At the r²SCAN+rVV10 level, a neutral missing oxygen atom (VO) in barium gold oxide Ba3AuO4 [I4/mmm, No. 139] (at the O-rich extreme) shows a defect formation enthalpy ΔHf of 2.4 eV. According to DFT-r2SCAN, a neutral missing oxygen atom (VO) in TaAsO5 [C2, No. 5] (at the O-rich extreme) has a defect formation enthalpy ΔHf of 2.1 eV. According to r²SCAN+U, a neutral missing oxygen atom (VO) in LiCaMg4Cr4Si5O20(AsO4) [I-4c2, No. 120] (at the O-rich extreme) has a defect formation enthalpy ΔHf of 2.9 eV. At the DFT-r2SCAN level, a neutral missing oxygen atom (VO) in Cu2AsO4 [I41/amd, No. 141] (at the O-rich extreme) shows a defect formation enthalpy ΔHf of 1.9 eV. According to DFT-r2SCAN, a neutral Cu vacancy in BaCuInS3 [Cmcm] (Cu-rich) has a defect formation enthalpy ΔHf of 0.4 eV. At the DFT-r2SCAN level, a neutral missing aluminum atom (VAl) in lithium nickel aluminum bromide LiNiAlBr6 [C2, No. 5] (at the Al-rich extreme) shows a defect formation enthalpy ΔHf of 7.0 eV. According to DFT-r2SCAN, a neutral missing platinum atom (VPt) in Mg24Pt15Zn10 intermetallic [R3m, No. 160] (at the Pt-rich extreme) has a defect formation enthalpy ΔHf of 0.3 eV. According to DFT-r2SCAN, a neutral Zn vacancy in ZnGa4As4Te [I-4] (Zn-rich) has a defect formation enthalpy ΔHf of 2.8 eV. At the DFT-r2SCAN level, a neutral missing sulfur atom (VS) in LiCa3GaAs2S2 [P2/m, No. 10] (at the S-rich extreme) shows a defect formation enthalpy ΔHf of 5.3 eV. At the DFT-r2SCAN level, a neutral Se vacancy in LiSr3AlSb2Se2 [P21/c] (Se-rich) shows a defect formation enthalpy ΔHf of 5.2 eV. According to DFT-r2SCAN, a neutral missing oxygen atom (VO) in bismuth palladium oxide Bi3Pd3O11 [Pn-3, No. 201] (at the O-rich extreme) has a defect formation enthalpy ΔHf of 1.1 eV. According to DFT-r2SCAN, a neutral missing gallium atom (VGa) in NiRh4Ga3 intermetallic [Pmmm, No. 47] (at the Ga-rich extreme) has a defect formation enthalpy ΔHf of 1.9 eV.